Simulation summary

| crystal | theory | remark | reaction energy E_rxn, non-interacting separate adsorbates [eV] |
|---|---|---|---|
| step from cyclo[C(C(C)(CH3))CCC(CH)CHCH]* and O* (initial state) to cyclo[C(C(C)(CH3))CCC(C)CHCH]* and OH* (final state) on the Ru(0001) facet | r²SCAN+rVV10//rev-vdW-DF2 | not checked against measurements | 0.70 |